Relaxed structures from a DFT study of S on As's site at the Ga core of the Frank partial of vacancy type in GaAs (F-43m)

They can include metastable forms and reference structures, such as a clean host or a free molecule. Learned potentials proposed many of the starting structures, and made any amorphous part.

The defect in the dipole's cell (As307Ga308S, net moment 1 μB), relaxed in r2SCAN:
616
Lattice="21.3215 -21.2769 -1.8854 20.0624 21.2769 1.9412 0 0 16.0337" pbc="T T T"
Ga 26.288 -11.044 0.031
As 26.29 -8.583 0.036
Ga 28.533 -7.615 0.02
As 33.073 -7.454 0.033
Ga 7.866 -6.641 0.043
As 21.724 -5.309 0.046
As 28.541 -5.208 0.012
Ga 24.025 -4.534 0.038
As 7.915 -4.172 0.033
Ga 30.58 -3.862 0.036
As 35.279 -3.733 0.047
Ga 10.278 -3.618 -0.033
Ga 3.356 -2.959 0.03
As 24.076 -2.105 0.035
Ga 26.347 -1.247 0.026
As 3.498 -0.473 0.042
As 37.717 -0.353 0.048
As 19.107 -18.342 0.09
Ga 21.494 -17.58 0.093
As 21.583 -15.117 0.072
Ga 23.941 -14.341 0.06
Ga 16.947 -14.101 0.076
As 23.969 -11.876 0.05
As 17.003 -11.636 0.07
Ga 19.348 -10.948 0.064
Ga 12.43 -10.405 0.077
As 19.38 -8.498 0.062
As 12.446 -7.951 0.088
Ga 21.701 -7.754 0.054
Ga 14.813 -7.39 0.059
Ga 35.277 -6.259 0.051
As 14.847 -4.959 0.061
Ga 17.191 -4.327 0.068
Ga 37.641 -2.849 0.053
As 17.235 -1.909 0.091
Ga 29.541 -1.696 0.051
Ga 19.545 -1.17 0.072
Ga 12.695 -0.594 0.094
Ga 14.95 2.119 0.216
As 12.596 1.738 0.868
Ga 9.471 7.581 1.781
As 7.363 6.186 1.936
As 14.092 7.656 1.924
As 9.528 10.046 1.865
Ga 11.688 11.335 1.912
Ga 27.461 -14.294 2.034
As 27.476 -11.789 2.039
Ga 29.686 -10.622 2.015
As 29.766 -8.159 2.033
Ga 25.15 -7.763 2.043
Ga 31.897 -6.782 2.042
As 25.161 -5.311 2.04
Ga 27.417 -4.376 2.021
As 31.904 -4.276 2.04
As 4.504 -3.839 2.033
Ga 6.893 -3.17 2.037
Ga 34.062 -2.927 2.048
As 27.732 -1.95 2.022
As 7.168 -0.659 2.026
As 34.075 -0.301 2.041
Ga 4.813 0.315 2.022
Ga 31.887 0.999 2.031
As 22.99 1.179 2.044
Ga 25.304 1.94 2.028
As 4.969 2.817 2.008
As 32.161 3.479 2.02
Ga 7.377 3.605 2.014
Ga 34.545 4.033 2.023
As 25.305 4.349 2.021
As 18.536 4.524 2.044
Ga 27.649 4.919 2.019
Ga 20.824 5.303 2.027
As 34.653 6.519 2.012
As 27.726 7.353 2.004
As 20.846 7.741 1.994
Ga 30.103 7.861 2.007
Ga 23.161 8.475 1.997
Ga 16.336 8.583 1.963
As 30.125 10.317 1.999
As 23.189 10.919 1.983
As 16.309 11.026 1.95
Ga 25.529 11.6 1.988
Ga 18.614 11.865 1.965
As 25.564 14.048 1.978
As 18.64 14.321 1.956
Ga 20.98 15.102 1.966
As 21.047 17.562 1.959
As 22.68 -18.408 2.101
Ga 17.94 -17.49 2.093
As 25.119 -15.15 2.066
As 18.064 -15.011 2.08
Ga 20.425 -14.278 2.077
As 20.48 -11.814 2.067
As 13.548 -11.336 2.07
Ga 22.816 -11.046 2.057
Ga 15.9 -10.716 2.073
As 22.843 -8.587 2.054
As 15.923 -8.266 2.074
As 8.959 -7.571 2.054
Ga 18.27 -7.621 2.067
Ga 11.308 -6.966 2.063
As 18.302 -5.185 2.069
As 11.325 -4.483 2.068
Ga 20.617 -4.454 2.056
Ga 13.733 -4.114 2.067
As 20.679 -2.018 2.062
As 13.699 -1.718 2.075
Ga 22.979 -1.246 2.05
Ga 16.074 -1.073 2.082
Ga 38.957 0.455 2.051
As 16.253 1.318 2.092
Ga 18.52 2.095 2.063
Ga 13.988 5.262 2.127
As 11.562 4.755 2.528
As 12.741 1.501 3.385
As 10.844 6.896 3.662
Ga 12.896 8.281 3.906
As 12.892 10.714 3.923
As 15.15 14.251 3.943
As 17.503 17.599 3.947
As 19.971 20.875 3.948
Ga 26.277 -11.041 4.044
As 26.285 -8.579 4.046
As 12.449 -7.938 4.044
Ga 28.515 -7.576 4.027
As 33.079 -7.468 4.044
As 28.51 -5.178 4.037
Ga 24.016 -4.538 4.049
Ga 30.568 -3.869 4.04
As 35.286 -3.733 4.049
Ga 3.353 -2.962 4.028
Ga 29.549 -1.691 4.021
Ga 26.363 -1.239 4.045
As 3.501 -0.478 4
Ga 1.164 0.395 3.995
As 30.552 0.501 4.04
Ga 35.368 0.519 4.036
As 26.405 1.142 4.046
Ga 21.862 2.018 4.05
Ga 15.036 2.115 4.027
As 8.554 2.614 4.044
As 35.62 3.05 4.032
Ga 3.749 3.648 3.994
As 28.739 4.111 4.043
As 21.915 4.451 4.037
Ga 31.126 4.479 4.038
Ga 24.224 5.182 4.042
Ga 17.428 5.347 4.046
As 31.211 6.937 4.017
Ga 33.575 7.481 4.019
As 24.274 7.614 4.001
As 17.437 7.78 3.988
Ga 26.613 8.27 3.987
Ga 19.734 8.585 3.999
As 26.643 10.705 3.986
As 19.749 11.034 3.976
Ga 29.017 11.247 3.999
Ga 15.132 11.773 3.952
Ga 22.076 11.793 3.984
As 22.121 14.25 3.973
Ga 24.474 14.965 3.983
Ga 17.468 15.13 3.956
Ga 19.873 18.398 3.956
As 19.109 -18.343 4.101
Ga 21.495 -17.585 4.106
As 21.582 -15.12 4.084
Ga 23.938 -14.345 4.074
Ga 16.945 -14.106 4.082
As 23.963 -11.878 4.062
As 17.002 -11.641 4.075
Ga 19.347 -10.95 4.072
Ga 12.437 -10.392 4.059
As 19.381 -8.5 4.069
Ga 21.703 -7.756 4.059
Ga 14.813 -7.37 4.084
Ga 7.86 -6.641 4.059
Ga 35.279 -6.26 4.057
As 21.718 -5.311 4.06
As 14.843 -4.933 4.093
Ga 17.195 -4.324 4.076
As 7.901 -4.17 4.063
Ga 37.643 -2.848 4.063
As 24.092 -2.108 4.053
As 17.239 -1.905 4.066
Ga 19.55 -1.166 4.056
Ga 12.699 -0.785 4.133
As 37.716 -0.352 4.053
Ga 8.244 0.11 4.147
As 19.562 1.264 4.091
As 15.166 4.507 4.088
Ga 10.268 -3.645 4.174
Ga 11.028 3.102 4.247
As 10.346 -1.227 4.814
Ga 28.622 1.819 4.799
Ga 9.557 7.332 5.788
As 9.599 9.883 5.834
As 7.348 6.146 5.901
As 13.992 7.529 5.94
Ga 11.687 11.313 5.925
Ga 27.495 -14.314 6.048
As 27.49 -11.805 6.035
Ga 29.715 -10.665 5.958
As 29.778 -8.185 6.002
Ga 25.148 -7.759 6.048
Ga 31.896 -6.78 6.038
As 31.903 -4.27 6.044
As 4.469 -3.853 6.041
As 34.137 -0.332 6.048
Ga 4.665 0.335 6.029
Ga 31.948 0.879 6.04
Ga 25.231 1.902 6.044
As 4.951 2.818 5.998
As 32.158 3.415 6.03
Ga 7.374 3.597 6.017
Ga 34.53 4.024 6.034
As 25.346 4.332 6.03
Ga 27.674 5.055 6.025
Ga 20.807 5.292 6.042
As 34.651 6.511 6.026
As 27.712 7.453 6.012
As 20.858 7.733 5.998
Ga 30.107 7.882 6.015
Ga 16.248 8.517 5.982
Ga 23.171 8.476 6.003
As 30.133 10.335 6.007
As 23.19 10.917 5.989
As 16.282 10.981 5.963
Ga 25.534 11.581 5.996
Ga 18.591 11.843 5.976
As 25.563 14.034 5.99
As 18.627 14.306 5.964
Ga 20.97 15.094 5.973
As 21.042 17.557 5.963
As 22.692 -18.407 6.114
Ga 17.937 -17.489 6.102
As 25.137 -15.15 6.075
As 18.06 -15.01 6.089
Ga 20.42 -14.277 6.085
As 20.478 -11.813 6.077
As 13.537 -11.317 6.077
Ga 22.812 -11.044 6.066
Ga 15.898 -10.729 6.079
As 22.841 -8.584 6.063
As 15.925 -8.285 6.076
As 8.973 -7.577 6.062
Ga 18.268 -7.627 6.074
Ga 11.358 -7.093 6.076
As 25.161 -5.307 6.055
As 18.298 -5.193 6.079
As 11.411 -4.666 6.082
Ga 20.613 -4.46 6.069
Ga 27.416 -4.37 6.051
Ga 13.745 -4.011 6.099
Ga 6.836 -3.17 6.062
Ga 34.079 -2.943 6.053
As 20.651 -2.026 6.067
As 27.752 -1.947 6.052
As 13.849 -1.567 6.14
Ga 22.957 -1.257 6.053
Ga 16.196 -1.032 6.086
As 6.921 -0.642 6.082
Ga 38.965 0.452 6.059
As 22.946 1.168 6.052
As 16.053 1.37 6.132
Ga 18.385 2.11 6.078
As 18.507 4.536 6.07
Ga 13.895 5.081 6.074
As 12.103 3.444 6.383
As 10.375 -1.188 7.342
Ga 28.622 1.819 7.275
As 10.699 6.877 7.849
Ga 12.826 8.207 7.937
As 12.875 10.667 7.936
Ga 26.288 -11.044 8.043
As 26.29 -8.583 8.046
Ga 28.534 -7.616 8.013
As 33.073 -7.456 8.048
As 28.541 -5.208 8.049
As 7.915 -4.172 8.049
Ga 30.581 -3.864 8.05
Ga 10.278 -3.618 7.983
Ga 3.356 -2.959 8.047
Ga 29.544 -1.696 8.041
Ga 26.348 -1.244 8.031
Ga 8.323 0.208 7.965
Ga 1.163 0.396 8.035
As 30.549 0.497 8.037
As 26.408 1.139 8.042
As 8.585 2.821 8.041
As 35.62 3.046 8.039
Ga 3.77 3.649 8.004
As 28.737 4.116 8.012
As 21.922 4.45 8.04
Ga 31.125 4.478 8.019
Ga 24.228 5.185 8.016
As 31.211 6.937 8.018
Ga 33.571 7.494 8.024
As 24.271 7.616 8.013
As 17.447 7.78 7.982
Ga 26.611 8.268 8.033
Ga 19.741 8.582 7.992
As 26.64 10.701 8.012
As 19.75 11.03 7.98
Ga 29.011 11.245 8.011
Ga 15.11 11.76 7.958
Ga 22.075 11.789 7.99
As 15.144 14.247 7.952
As 22.112 14.243 7.98
Ga 24.461 14.955 7.987
Ga 17.465 15.129 7.965
As 17.505 17.6 7.957
Ga 19.879 18.402 7.966
As 19.996 20.879 7.956
As 19.108 -18.342 8.107
Ga 21.494 -17.58 8.109
As 21.583 -15.117 8.089
Ga 23.941 -14.341 8.076
Ga 16.946 -14.102 8.093
As 23.969 -11.876 8.065
As 17.002 -11.636 8.087
Ga 19.348 -10.949 8.081
Ga 12.429 -10.406 8.094
As 19.38 -8.499 8.079
As 12.446 -7.951 8.105
Ga 21.701 -7.754 8.067
Ga 14.813 -7.391 8.075
Ga 7.866 -6.641 8.06
Ga 35.277 -6.26 8.07
As 21.724 -5.309 8.076
As 14.847 -4.96 8.076
Ga 24.025 -4.534 8.061
Ga 17.191 -4.327 8.082
As 35.278 -3.734 8.07
Ga 37.641 -2.849 8.075
As 24.078 -2.105 8.06
As 17.235 -1.909 8.104
Ga 19.545 -1.171 8.081
Ga 12.695 -0.595 8.109
As 3.498 -0.473 8.059
As 37.716 -0.354 8.066
Ga 35.369 0.515 8.06
As 19.565 1.259 8.052
Ga 21.862 2.018 8.054
As 15.109 4.522 8.116
Ga 17.385 5.349 8.079
Ga 14.951 2.118 8.231
Ga 10.713 4.37 8.152
As 12.596 1.738 8.883
Ga 9.469 7.58 9.813
As 14.092 7.655 9.939
As 9.527 10.046 9.902
Ga 11.687 11.334 9.93
Ga 29.678 -10.608 10.045
Ga 25.146 -7.771 10.048
Ga 27.411 -4.373 10.025
As 4.505 -3.839 10.049
As 7.168 -0.659 10.043
Ga 4.813 0.314 10.039
Ga 31.884 0.992 10.046
As 4.969 2.817 10.026
As 32.159 3.473 10.038
Ga 7.377 3.605 10.032
Ga 34.543 4.031 10.04
As 25.303 4.352 10.04
Ga 27.648 4.919 10.037
Ga 20.824 5.303 10.042
As 7.362 6.185 9.955
As 34.652 6.517 10.029
As 27.725 7.353 10.022
As 20.845 7.742 10.009
Ga 30.103 7.86 10.024
Ga 23.16 8.476 10.013
Ga 16.336 8.583 9.979
As 30.124 10.317 10.016
As 23.189 10.92 9.999
As 16.309 11.025 9.965
Ga 25.528 11.601 10.005
Ga 18.614 11.865 9.981
As 25.564 14.049 9.994
As 18.639 14.321 9.971
Ga 20.98 15.102 9.983
As 21.047 17.562 9.975
As 22.681 -18.407 10.118
Ga 17.94 -17.491 10.11
As 25.119 -15.148 10.083
As 18.064 -15.011 10.097
Ga 20.425 -14.278 10.094
Ga 27.461 -14.293 10.052
As 20.481 -11.813 10.084
As 27.475 -11.784 10.055
As 13.546 -11.339 10.087
Ga 22.817 -11.047 10.072
Ga 15.898 -10.718 10.09
As 22.839 -8.587 10.07
As 15.921 -8.267 10.09
As 29.755 -8.125 10.05
As 8.959 -7.571 10.071
Ga 18.267 -7.623 10.083
Ga 11.308 -6.966 10.079
Ga 31.908 -6.791 10.061
As 25.166 -5.317 10.081
As 18.294 -5.187 10.087
As 11.324 -4.483 10.084
Ga 20.606 -4.453 10.074
As 31.891 -4.295 10.06
Ga 13.732 -4.114 10.082
Ga 6.893 -3.17 10.054
Ga 34.065 -2.928 10.073
As 20.666 -2.018 10.076
As 27.723 -1.955 10.076
As 13.699 -1.719 10.09
Ga 22.961 -1.241 10.059
Ga 16.074 -1.074 10.096
As 34.075 -0.303 10.058
Ga 38.957 0.455 10.067
As 22.985 1.182 10.061
As 16.252 1.317 10.107
Ga 25.299 1.944 10.052
Ga 18.519 2.095 10.077
As 18.536 4.524 10.06
Ga 13.989 5.261 10.143
As 11.564 4.752 10.546
As 12.742 1.499 11.4
As 10.849 6.889 11.684
Ga 12.9 8.279 11.923
As 12.896 10.712 11.939
Ga 28.514 -7.558 12.043
Ga 3.355 -2.962 12.045
Ga 29.473 -1.671 12.034
As 3.501 -0.478 12.017
Ga 1.165 0.396 12.012
Ga 15.037 2.114 12.043
As 35.62 3.048 12.048
Ga 3.75 3.649 12.011
As 31.209 6.932 12.034
Ga 33.573 7.478 12.036
As 24.273 7.617 12.018
As 17.438 7.779 12.004
Ga 26.612 8.271 12.004
Ga 19.735 8.585 12.015
As 26.643 10.705 12.003
As 19.75 11.033 11.992
Ga 29.016 11.247 12.016
Ga 15.135 11.77 11.969
Ga 22.076 11.793 12
As 15.153 14.249 11.959
As 22.121 14.25 11.99
Ga 24.475 14.965 12
Ga 17.471 15.129 11.973
As 17.507 17.598 11.965
Ga 19.875 18.398 11.974
As 19.972 20.875 11.965
As 19.11 -18.342 12.118
Ga 21.498 -17.581 12.122
As 21.585 -15.116 12.101
Ga 23.943 -14.338 12.091
Ga 16.944 -14.108 12.099
As 23.969 -11.867 12.079
As 17.001 -11.643 12.091
Ga 19.346 -10.952 12.089
Ga 26.287 -11.033 12.061
Ga 12.436 -10.394 12.076
As 26.281 -8.554 12.063
As 19.378 -8.502 12.086
As 12.448 -7.94 12.061
Ga 21.699 -7.759 12.076
As 33.088 -7.475 12.061
Ga 14.811 -7.371 12.101
Ga 7.86 -6.641 12.076
Ga 35.286 -6.265 12.074
As 21.705 -5.316 12.078
S 28.506 -5.16 12.053
As 14.838 -4.934 12.11
Ga 23.995 -4.532 12.066
Ga 17.187 -4.324 12.093
As 7.902 -4.17 12.08
Ga 30.584 -3.789 12.057
As 35.29 -3.738 12.066
Ga 37.648 -2.847 12.08
As 24.046 -2.106 12.071
As 17.234 -1.905 12.083
Ga 26.31 -1.253 12.065
Ga 19.543 -1.164 12.072
As 37.716 -0.352 12.07
As 30.554 0.482 12.057
Ga 35.368 0.517 12.053
As 26.398 1.131 12.063
As 19.557 1.265 12.108
Ga 21.856 2.02 12.067
As 8.555 2.612 12.061
As 28.736 4.101 12.059
As 15.167 4.506 12.104
As 21.913 4.453 12.054
Ga 31.123 4.474 12.054
Ga 24.222 5.187 12.059
Ga 17.429 5.346 12.063
Ga 10.269 -3.646 12.191
Ga 12.701 -0.786 12.15
Ga 8.244 0.109 12.164
Ga 11.029 3.098 12.263
As 10.348 -1.227 12.831
Ga 28.62 1.807 12.813
Ga 9.557 7.331 13.804
As 7.349 6.146 13.918
As 9.6 9.887 13.852
Ga 11.694 11.307 13.943
Ga 29.707 -10.65 13.962
As 29.767 -8.15 14.02
As 25.167 -5.312 14.048
As 27.745 -1.952 14.033
Ga 4.666 0.335 14.046
As 4.952 2.819 14.015
As 32.156 3.408 14.046
Ga 7.375 3.596 14.033
As 25.343 4.334 14.045
Ga 27.673 5.051 14.04
As 34.649 6.508 14.042
As 27.711 7.45 14.028
As 13.996 7.527 13.957
As 20.857 7.733 14.016
Ga 30.106 7.881 14.032
Ga 16.251 8.516 13.999
Ga 23.17 8.477 14.021
As 30.132 10.333 14.024
As 23.19 10.918 14.007
As 16.285 10.98 13.98
Ga 25.534 11.581 14.013
Ga 18.594 11.843 13.993
As 25.563 14.034 14.007
As 18.63 14.306 13.981
Ga 20.972 15.094 13.99
As 21.044 17.557 13.98
As 22.692 -18.406 14.131
Ga 17.938 -17.489 14.118
As 25.137 -15.148 14.092
As 18.061 -15.009 14.106
Ga 20.421 -14.277 14.102
Ga 27.495 -14.314 14.063
As 20.479 -11.812 14.093
As 27.489 -11.799 14.053
As 13.537 -11.318 14.094
Ga 22.813 -11.044 14.084
Ga 15.897 -10.73 14.095
As 22.838 -8.584 14.081
As 15.923 -8.286 14.093
Ga 25.144 -7.765 14.076
As 8.973 -7.577 14.079
Ga 18.266 -7.628 14.092
Ga 11.357 -7.094 14.093
Ga 31.906 -6.787 14.053
As 18.29 -5.194 14.094
As 11.41 -4.666 14.1
Ga 20.601 -4.459 14.084
Ga 27.413 -4.366 14.08
As 31.889 -4.286 14.058
Ga 13.744 -4.011 14.117
As 4.47 -3.853 14.058
Ga 6.837 -3.171 14.079
Ga 34.081 -2.943 14.063
As 20.637 -2.026 14.087
Ga 22.936 -1.252 14.078
Ga 16.196 -1.031 14.105
As 6.921 -0.642 14.098
As 34.137 -0.334 14.066
Ga 38.966 0.454 14.076
Ga 31.946 0.871 14.06
As 22.941 1.172 14.068
Ga 25.225 1.905 14.054
Ga 18.384 2.11 14.097
Ga 34.528 4.021 14.051
As 18.506 4.536 14.088
Ga 13.896 5.079 14.091
Ga 20.807 5.292 14.06
As 13.849 -1.567 14.158
As 16.052 1.371 14.15
As 12.106 3.439 14.398
Ga 28.622 1.817 15.289
As 10.376 -1.188 15.359
As 10.706 6.871 15.86
Ga 8.323 0.206 15.982
As 26.406 1.137 16.043
Ga 3.77 3.65 16.021
As 28.737 4.113 16.027
Ga 31.125 4.477 16.034
Ga 24.228 5.185 16.033
As 31.21 6.936 16.034
Ga 33.57 7.493 16.04
As 24.271 7.616 16.03
As 17.447 7.779 16
Ga 12.83 8.205 15.953
Ga 26.611 8.267 16.049
Ga 19.742 8.582 16.01
As 12.88 10.666 15.954
As 26.64 10.7 16.029
As 19.75 11.03 15.998
Ga 29.011 11.244 16.027
Ga 15.114 11.759 15.975
Ga 22.075 11.789 16.008
As 15.148 14.245 15.97
As 22.113 14.243 15.998
Ga 24.462 14.955 16.004
Ga 17.468 15.129 15.981
As 17.509 17.6 15.973
Ga 19.882 18.402 15.983
As 19.997 20.879 15.973
Ga 1.163 0.397 16.052
As 30.548 0.497 16.057
Ga 35.369 0.515 16.08
As 19.565 1.259 16.071
Ga 21.862 2.018 16.074
As 8.586 2.819 16.058
As 35.62 3.046 16.055
As 15.109 4.522 16.135
As 21.922 4.45 16.058
Ga 17.385 5.349 16.097
Ga 10.716 4.363 16.167
